According to DFT-PBEsol, a V_Au[0] center in CoAuSi2 (Pmn21, no. 31) (32-atom host supercell) has an average outward displacement of the defect's nearest neighbors of -0.181 angstrom and a max. displacement of host atoms of 0.508 angstrom.

According to MACE-MPA-0 (machine-learned potential), ScNi4N5 (P4/mmm) has a formation energy of 0.32 eV/atom.

According to PBE+D3, wurtzite SnC has a calculated max. energy gap near EF of 1.032 eV and a calculated occupied-unoccupied gap of 1.032 eV.

At the DFT-PBE level, CdAl5 (P2/m) shows a calculated band gap Eg of 0.00 eV.

According to DFT-PBE, Ni2Au(100) (C2/m, no. 12) (thickness t = 19.6 Å) has a magnetic moment per atom of 0.39 μ_B/atom.

At the vdW-DF-cx level, CuAl2S4 (R3m, no. 160) shows an electronic DOS in a window of about ±0.2 eV centered on the Fermi energy of 0.258 states/eV per atom.

According to DFT-PBEsol, bcc Cr(110) (thickness t = 8.0 Å) (remark: doubtful) has an E_vac − EF of 4.98 eV. In the lab, Cr (Im-3m) shows a work function of 4.6 eV (clean surface).

According to hybrid DFT (HSE06), an O_i[0] center in Cs4TiGeCl12 (R-3m, no. 166) (36-atom host supercell) (remark: doubtful: the step to a band edge, which was taken from another method's bands, may not hold here) has a calculated max. energy gap near EF of 3.531 eV and a calculated occupied-unoccupied gap of 3.531 eV.